First-principles data

Q: What does MACE-MPA-0 (machine-learned potential) give for Ru3Sb2 (P-3m1, no. 164)?
A: The elastic stiffness constant C44 is 64.87 GPa, the Hill-averaged Poisson ratio is 0.313, the polycrystalline P-wave velocity is 5.099 km/s, the polycrystalline transverse sound velocity is 2.660 km/s and the Debye characteristic temperature from elastic data is 338.8 K.

Q: What does SOGGA11 give for ScAsSe (I4/mmm, no. 139)?
A: The elastic stiffness constant C44 is 34.56 GPa, the Hill-averaged Poisson ratio is 0.271, the polycrystalline P-wave velocity is 5.420 km/s, the polycrystalline transverse sound velocity is 3.036 km/s and the Debye characteristic temperature from elastic data is 373.2 K.

Task: estimate the PBEsol result for AgHg2GaS4 (I-42m, no. 121).
Answer: elastic stiffness constant C44 25.16 GPa, highest zone-center phonon frequency of the computed cell 327.2 cm^-1, Hill-averaged Poisson ratio 0.372, polycrystalline P-wave velocity 3.764 km/s, polycrystalline transverse sound velocity 1.697 km/s and Debye characteristic temperature from elastic data 200.1 K

Q: What does PET-OMAD-S (machine-learned potential) give for Hg6ZnS2Se5 (R3m)?
A: The elastic stiffness constant C44 is 13.03 GPa, the Hill-averaged Poisson ratio is 0.372, the polycrystalline P-wave velocity is 3.092 km/s, the polycrystalline transverse sound velocity is 1.397 km/s and the Debye characteristic temperature from elastic data is 156.7 K.